Computed values

* Zr2MnIr2NiAl2 in P-4m2: BLYP density of states within about 0.2 eV of the Fermi level 0.513 states/eV per atom
* LaYBi2 in P4/mmm: r2SCAN density of states within about 0.2 eV of the Fermi level 0.093 states/eV per atom, shear modulus (Hill average) 32.30 GPa, Young's modulus (Hill average) 80.76 GPa, elastic constant C11 95.00 GPa, elastic constant C12 50.34 GPa, elastic constant C13 16.13 GPa
* Co4Ga3Al in R-3m, at 4.5 GPa: PBEsol density of states within about 0.2 eV of the Fermi level 0.622 states/eV per atom
* KHg4Bi3 in P4/mmm, -4.5% biaxial strain in the (001) plane, other dimensions held: OFR2 (remark: doubtful) density of states within about 0.2 eV of the Fermi level 0.387 states/eV per atom
* Co3Ni2AgIn2 in R3m: r2SCAN+rVV10 density of states within about 0.2 eV of the Fermi level 0.739 states/eV per atom, spin polarisation near the Fermi level -60.26 %, largest spin moment on one atom 1.842 μB
* Co4Pt5Cd in P4/mmm, on the lattice of Co4Pt5Zn: HSE06 density of states within about 0.2 eV of the Fermi level 0.353 states/eV per atom, spin polarisation near the Fermi level -37.62 %, largest spin moment on one atom 2.353 μB
* TaTi2SiC4 in P3m1: HSE06 density of states within about 0.2 eV of the Fermi level 0.204 states/eV per atom
* SnSiC3 in R3m: LDA density of states within about 0.2 eV of the Fermi level 0.132 states/eV per atom
* Ca2Pt2Pd2P3 in I-4m2: AM05 density of states within about 0.2 eV of the Fermi level 0.423 states/eV per atom
* ScPd6Pb2 in P-62m: PBEsol density of states within about 0.2 eV of the Fermi level 0.319 states/eV per atom, shear modulus (Hill average) 36.45 GPa, Young's modulus (Hill average) 100.1 GPa, elastic constant C11 203.4 GPa, elastic constant C12 117.8 GPa, elastic constant C13 103.9 GPa
* AgCO3 in R-3c, +3% biaxial strain in the (0001) plane: SCAN density of states within about 0.2 eV of the Fermi level 0.471 states/eV per atom
* Ta4Ni in I4/m: vdW-DF2 density of states within about 0.2 eV of the Fermi level 1.128 states/eV per atom
* TiV5Ge2 in P-4m2, at 12 GPa: LAK density of states within about 0.2 eV of the Fermi level 1.225 states/eV per atom
* CdZr2Mo in P4/mmm: HSE06 density of states within about 0.2 eV of the Fermi level 0.620 states/eV per atom
* La3Cd4 in Immm: r2SCAN+rVV10+SOC (remark: doubtful) density of states within about 0.2 eV of the Fermi level 0.915 states/eV per atom
* TiNbMn2 in P4/mmm: r2SCAN (remark: doubtful) density of states within about 0.2 eV of the Fermi level 0.858 states/eV per atom, mean Fermi velocity 3.715 10⁵ m/s, spin polarisation near the Fermi level -31.31 %, largest spin moment on one atom 2.047 μB
* 1T-TaTe2 in P-3m1: HSE06+D3(BJ) density of states within about 0.2 eV of the Fermi level 0.444 states/eV per atom, mean Fermi velocity 6.925 10⁵ m/s
* CuInSn2O6 in R3, -2% uniaxial strain along [11-20]: r2SCAN (remark: doubtful: the average over energy may be far from the value at the Fermi level itself, and can even change the other way) density of states within about 0.2 eV of the Fermi level 0.582 states/eV per atom
* Y2Cu2Ge in Cmmm: WC density of states within about 0.2 eV of the Fermi level 0.677 states/eV per atom
* Mg5Zn in Amm2: rMS-RPBEl density of states within about 0.2 eV of the Fermi level 0.334 states/eV per atom
* Sr2Ca3Pt2 in C2/m: optB86b-vdW density of states within about 0.2 eV of the Fermi level 0.421 states/eV per atom
* La3RuIn in Fmmm: PBEsol density of states within about 0.2 eV of the Fermi level 0.797 states/eV per atom
* MnFe3Si4 in R3, +1.6% biaxial strain in the (0001) plane: PBEsol density of states within about 0.2 eV of the Fermi level 0.815 states/eV per atom, spin polarisation near the Fermi level -21.27 %, mean in-plane stress, positive in tension 7.537 GPa
* CaZnGe in P63/mmc: HSE06 density of states within about 0.2 eV of the Fermi level 0.104 states/eV per atom, shear modulus (Hill average) 44.40 GPa, Young's modulus (Hill average) 104.1 GPa, elastic constant C11 151.5 GPa, elastic constant C12 31.60 GPa, elastic constant C13 22.01 GPa
* Zr4GeCdC2 in P-6m2: r2SCAN-L density of states within about 0.2 eV of the Fermi level 0.471 states/eV per atom
* Mg5PdIn2 in I4/mmm: SCAN (remark: doubtful) density of states within about 0.2 eV of the Fermi level 0.311 states/eV per atom
* TiRh4Zn2Ge in P4/mmm, -1% biaxial strain in the (001) plane: PBEsol density of states within about 0.2 eV of the Fermi level 0.270 states/eV per atom, energy relative to the unstrained cell 1.965 meV/atom, mean in-plane stress, positive in tension -2.037 GPa
* Pt6AgAu in P4/mmm, -3% biaxial strain in the (001) plane: r2SCAN-L density of states within about 0.2 eV of the Fermi level 0.991 states/eV per atom, mean in-plane stress, positive in tension -6.556 GPa
* Mo2C in I4/mcm: HSE06 density of states within about 0.2 eV of the Fermi level 0.458 states/eV per atom
* TaRhCoCu in F-43m: LDA density of states within about 0.2 eV of the Fermi level 0.295 states/eV per atom, mean Fermi velocity 4.259 10⁵ m/s
* ZrFeCo4 in F-43m, -2.4% biaxial strain in the (001) plane: HSE06 density of states within about 0.2 eV of the Fermi level 0.468 states/eV per atom, spin polarisation near the Fermi level -18.97 %, largest spin moment on one atom 3.282 μB
* LaCoAs in I41md: PBEsol density of states within about 0.2 eV of the Fermi level 1.002 states/eV per atom, shear modulus (Hill average) 40.64 GPa, Young's modulus (Hill average) 108.8 GPa, elastic constant C11 158.5 GPa, elastic constant C12 81.31 GPa, elastic constant C13 89.50 GPa